{"compound": "adsorbed SiH3N(CH3)2 on Mo(111)", "method": "rev-vdW-DF2", "remark": "some starts fell apart, so it may be short-lived", "shortest N–Mo bond length between adsorbate and surface [Å]": 2.31, "shortest Si–Mo bond length between adsorbate and surface [Å]": 2.51, "shortest H–Mo bond length between adsorbate and surface [Å]": 1.87, "maximum C-N bond length within the adsorbate [Å]": 1.49, "internal N-Si bond length of the adsorbate [Å]": 1.86, "maximum Si-H bond length within the adsorbate [Å]": 1.79}